DFT results

Compound, Symmetry, Case, observed, Theory, Remark, Specific surface energy [J/m2]
GaLi₂PTe, #123, "(110)-oriented surface, film thickness 5.0 Å", -, DFT (LDA), doubtful: it includes the strain energy of another functional's geometry, 0.46
GaCu₂Sr, #166, "(112̄0)-oriented surface, film thickness 6.4 Å", -, revPBE+D3(BJ), doubtful: it includes the strain energy of another functional's geometry, 1.39
half-Heusler PbAuY, -, "(110)-oriented surface, film thickness 7.1 Å", -, DFT-PBE, doubtful: it includes the strain energy of another functional's geometry, 1.09
Cu₃Ni, #166, "(112̄0)-oriented surface, film thickness 5.0 Å", -, DFT (r2SCAN), doubtful: it includes the strain energy of another functional's geometry, 2.00
CdGePAs, #160, "(112̄0)-oriented surface, film thickness 4.1 Å", -, SevenNet-l3i5 (machine-learned potential), -, 0.34
α-Bi₂O₃, #14, "(010)-oriented surface, film thickness 4.0 Å", -, DFT-PBEsol, -, 0.30
MnCoPd2, Pmmm, "(110) surface, 8.9 Å film", -, revPBE, doubtful: it includes the strain energy of another functional's geometry, 1.26
HfZr2N3, Immm, "(001) surface, 19.3 Å film", -, DFT-PBEsol, -, 2.83
hcp Zn, P63/mmc, "(10-10) surface, 11.5 Å film", Zn (P63/mmc): mean surface energy 0.83 J/m² (solid at melting point), PET-OMAD-S (machine-learned potential), -, 0.72
MgZnO2, R-3m, "(10-10) surface, 5.2 Å film", -, rev-vdW-DF2, doubtful: it includes the strain energy of another functional's geometry, 1.85
GdInN2, R-3m, "(11-20) surface, 7.0 Å film", -, PET-OMat-S (machine-learned potential), -, 1.42
Au2AgSn, Cmcm, "(001) surface, 7.4 Å film", -, DFT-PBEsol, -, 0.69
VNbP₂, #44, "(010)-oriented surface, film thickness 6.6 Å", -, PET-MAD-S 1.6 (machine-learned potential), -, 2.39
Sn₂CuAu, #44, "(010)-oriented surface, film thickness 10.7 Å", -, DFT (r2SCAN), doubtful: it includes the strain energy of another functional's geometry, 1.07
Cd2ZnTe3, I-4m2, "(100) surface, 6.9 Å film", -, PBE+D3, doubtful: it includes the strain energy of another functional's geometry, 0.41
ZnHgSeTe, #160, "(112̄0)-oriented surface, film thickness 6.5 Å", -, DFT-PBEsol, -, 0.29
rocksalt LuS, #225, "(110)-oriented surface, film thickness 11.3 Å", -, DFT-PBE, doubtful: it includes the strain energy of another functional's geometry, 0.96
hexagonal delafossite ScCuO₂, -, "(112̄0)-oriented surface, film thickness 4.8 Å", -, rigid-ion Morse (force field), -, 1.21
wurtzite AlN, #186, "(101̄0)-oriented surface, film thickness 10.8 Å", -, MACE-MPA-0+D3(BJ) (machine-learned potential), -, 2.48
zincblende AlP, -, "(110)-oriented surface, film thickness 9.7 Å", -, DFT-PBE, doubtful: it includes the strain energy of another functional's geometry, 0.91
FeB-type NiY, -, "(010)-oriented surface, film thickness 8.1 Å", -, DFT-PBEsol, -, 1.44
β-HgS, -, "(110)-oriented surface, film thickness 16.7 Å", -, PET-OMAD-S+D3(BJ) (machine-learned potential), -, 0.45
AuNi, #12, "(001)-oriented surface, film thickness 12.9 Å", -, vdW-DF-C09, doubtful: it includes the strain energy of another functional's geometry, 2.06
RhTe₂, #58, "(100)-oriented surface, film thickness 13.5 Å", -, DFT-PBEsol, -, 1.06
FeCrAs₂, #26, "(010)-oriented surface, film thickness 12.1 Å", -, DFT-PBEsol, -, 2.01
ZnLi₂Ge, #216, "(110)-oriented surface, film thickness 8.6 Å", -, DFT (LDA), -, 0.98
Ni₂FeMn, #47, "(110)-oriented surface, film thickness 4.2 Å", -, optB88-vdW, doubtful: it includes the strain energy of another functional's geometry, 2.33
BN, F-43m, "(110) surface, 19.1 Å film", -, DFT-PBEsol, -, 3.20
Pr, #194, "(0001)-oriented surface, film thickness 5.6 Å", -, DFT-PBEsol, -, 0.99
In₃GaAs₄, #160, "(112̄0)-oriented surface, film thickness 8.6 Å", -, DFT-PBE, -, 0.42
MoNb, #65, "(010)-oriented surface, film thickness 13.8 Å", -, SevenNet-0 (machine-learned potential), -, 2.38
InGa3As3Sb, Cm, "(010) surface, 8.3 Å film", -, WC, doubtful: it includes the strain energy of another functional's geometry, 0.54